Computed values

1. Ba6SnO8 (space group Fm-3m), (001) plane strained biaxially by -1.5%: rigid-ion Morse (force field) volume 20.4 A^3/atom
2. NiAg2CuIn2 (space group P3m1), (0001) plane strained biaxially by -3%: r2SCAN a-axis lattice constant 4.374 angstrom, unit cell dimension c 5.801 angstrom, density ρ 9.805 g/cm3, mean nearest-neighbour distance 2.668 angstrom, shortest bond length from Ag to its first coordination sphere 2.699 angstrom, d_max from Ag to its first coordination shell 3.323 angstrom
3. C13H10N4O5 (space group C2), external pressure of 1 GPa: HSE06+D3(BJ) (remark: doubtful) directionally averaged hole effective mass (harmonic mean) 2.812 m_0
4. Sc3Al3WO12 (space group R3): r2SCAN volume 10.5 A^3/atom
5. In2Si (space group Fm-3m): PBEsol (remark: without LO-TO splitting) highest phonon wavenumber at q = 0 (without LO–TO splitting) 179 cm^-1
6. ZrV2Te4 (space group Cm): LDA calculated Eg 0.00 eV
7. CaMnCl6 (space group R-3): TPSSh largest on-site spin moment 3.036 μB
8. ScGeBiTe4, isolated sheet, biaxially strained in plane by +1.5%: HSEsol calculated minimum direct band gap 1.178 eV
9. Y2CoNi4Sn3 (space group P-4m2): PBEsol formation enthalpy -0.41 eV per atom
10. ZnPbSi4N2 (space group P-6m2): rev-vdW-DF2 D(E) averaged from about 0.2 eV below to about 0.2 eV above EF 0.413 states/eV per atom
11. Hf3SnS7Se (space group P3m1): B3PW91 calculated Eg 1.65 eV
12. Co3RuNi4Si4 (space group Cc): SevenNet-l3i5 (machine-learned potential) (remark: doubtful: it relaxed to a cell whose proportions differ from the given one's by over 8%) energy relative to the Pm ordering 9.401 meV/atom